Calculated properties

Compound, System, Theory, Remark, "lg of the uptake rate on TiN(100) relative to that on SiO₂, at 150 °C", "lg of the uptake rate on TiN(100) relative to that on SiO₂, at 250 °C", "lg of the uptake rate on TiN(100) relative to that on SiO₂, at 350 °C"
bare TiN(100) surface versus an amorphous SiO₂ surface with 4.1 OH per nm², "initial uptake of tetrakis(dimethylamido)molybdenum after the inhibitor acetylacetone (enol) (100 Pa; a layer with a one-molecule gap in each cell wherever it stays), at 10 Pa precursor", transition-state theory on r²SCAN+rVV10 (no better than guessing on published processes), "this method missed its lab check on sticking probabilities; first steps on ideal surfaces, not a film's selectivity; one patch of a glass that a learned potential made; the slab has a lower form; this approach missed its lab check on selectivity; uptake on SiO2 may be too high; uptake on TiN(100) is rough", -30.1, -26.4, -24.8